Calculated properties

r2SCAN+SOC predicts that the point defect V_Ru[0] in Zn₉CuRu₂ [No. 123] (48-atom simulation cell, with respect to the elemental phases) (remark: doubtful: it includes the strain energy of another functional's geometry) has a ΔEf of 0.71 eV. DFT-HSE06 gives the (112̄0) face of SnHgS [No. 156] (9.9 Å slab) a computed minimum vertical band gap of 1.681 eV. DFT-PBEsol gives K₂TeBr₄ [No. 139] (remark: doubtful) a harmonic average of the effective mass of holes over crystal directions of 3.903 m_0. DFT-PBEsol gives FrCuO2 [Cmcm] (remark: without LO-TO splitting) a maximum zone-center phonon frequency (no LO-TO splitting) of 657 cm-1. DFT-HSE06 predicts that the point defect In_Ga (next to 2 Ga and 1 Zn) in Ga₄Zn₂Y₃ [No. 12] (substitution level 1/12) has an electronic DOS in a window of about ±0.4 eV centered on the Fermi energy of 0.353 states/eV per atom. DFT-r2SCAN predicts that the point defect Cu_Cd in ZnCdMg₂Te₄ [No. 121] (substitution level 1/4) has a cell parameter a of 6.370 Å, a lattice parameter c of 25.37 Å, an average nearest-neighbor distance at the 4-coordinate dopant site of 2.633 Å and a lattice volume change on a per-atom basis of -1.916 %. PBEsol+DMFT gives the point defect v_O[0] (site 2 of 4) in VHfSi₂O₇ [No. 5] (cell size N_atoms = 33) a largest long-lived d-shell local moment in the paramagnetic state of 2.952 μB and a largest instantaneous d-shell moment m_inst of 3.012 μB. HISS gives Pd₉Zr₂Y [No. 123] an electronic DOS in a window of about ±0.4 eV centered on the Fermi energy of 0.101 states/eV per atom.